Calculations on the etch step (*O)3Si(OH) + HF(g) + HF(g) → (*O)2SiF(OH) + *OH + HF(g) (HF breaking the Si-O back bond, with a second HF as the proton's relay) on a-SiO₂ with 2.1 OSiMe3/nm² and 2.1 OH/nm² (initial d(Si-O) = 1.60, 1.61, 1.62, 1.65 Å at the reacting Si, 1.60 Å bond broken, cell area 1.45 nm²) with HSE06-D3(BJ)//r2SCAN+rVV10 (remark: r2SCAN+rVV10 missed its lab check on barriers; a higher saddle may lie on the way; one patch of a glass that a learned potential made; one site of one small amorphous model) yield an energy barrier from the adsorbed reactants to the transition state of 1.56 eV, a saddle-point energy relative to the separated-reactant asymptote of 0.55 eV and a transition-state energy relative to the adsorbed products of 0.37 eV.